{"compound": "H6 Mn1 Pu2", "space_group": "Fm-3m", "method": "DFT-r2SCAN", "magnitude of the Pu spin magnetic moment with spin-orbit coupling [μ_B]": 4.60, "magnitude of the Mn spin magnetic moment with spin-orbit coupling [μ_B]": 0.26, "total ms (with SOC) [μB per formula unit]": 10.70}
{"compound": "Ca2 Mn1 Np1 O6", "space_group": "R-3", "method": "r²SCAN+U", "magnitude of the Mn spin magnetic moment with spin-orbit coupling [μ_B]": 4.07, "magnitude of the Np spin magnetic moment with spin-orbit coupling [μ_B]": 1.21, "total ms (with SOC) [μB per formula unit]": 5.92}
{"compound": "Ba3CaAm2O9", "space_group": "P-3m1", "method": "DFT-r2SCAN", "magnitude of the Am spin magnetic moment with spin-orbit coupling [μ_B]": 3.69}
{"compound": "KIrF6", "space_group": "R-3", "method": "DFT-r2SCAN", "magnitude of the Ir spin magnetic moment with spin-orbit coupling [μ_B]": 0.78}
{"compound": "F7 Np1 Tl3", "space_group": "Cm", "method": "r²SCAN+U", "magnitude of the Np spin magnetic moment with spin-orbit coupling [μ_B]": 2.46, "total ms (with SOC) [μB per formula unit]": 2.87}
{"compound": "Ba4 Hf3 Np1 O12", "space_group": "Im-3m", "method": "r²SCAN+U", "magnitude of the Np spin magnetic moment with spin-orbit coupling [μ_B]": 2.42}
{"compound": "Ac3 Ce1 O6", "space_group": "R-3", "method": "r²SCAN+U", "magnitude of the Ce spin magnetic moment with spin-orbit coupling [μ_B]": 0.92, "total ms (with SOC) [μB per formula unit]": 0.99}
{"compound": "Fe1 Pt3", "space_group": "I4/mmm", "method": "DFT-r2SCAN", "magnitude of the Fe spin magnetic moment with spin-orbit coupling [μ_B]": 3.47, "magnitude of the Pt spin magnetic moment with spin-orbit coupling [μ_B]": 0.28, "total ms (with SOC) [μB per formula unit]": 4.15}
{"compound": "Ba2 O12 Pt3 Sb1", "space_group": "R-3m", "method": "DFT-r2SCAN", "magnitude of the Pt spin magnetic moment with spin-orbit coupling [μ_B]": 0.25, "total ms (with SOC) [μB per formula unit]": 2.56}
{"compound": "Cs2 O7 Pu2", "space_group": "C2/m", "method": "r²SCAN+U", "magnitude of the Pu spin magnetic moment with spin-orbit coupling [μ_B]": 1.63}
{"compound": "NpO2(CO3)", "space_group": "Imm2", "method": "r²SCAN+rVV10", "magnitude of the Np spin magnetic moment with spin-orbit coupling [μ_B]": 0.70}
{"compound": "Ra4GdMn3O12", "space_group": "R-3m", "method": "r²SCAN+U", "magnitude of the Gd spin magnetic moment with spin-orbit coupling [μ_B]": 6.75, "magnitude of the Mn spin magnetic moment with spin-orbit coupling [μ_B]": 2.51, "total ms (with SOC) [μB per formula unit]": 14.98}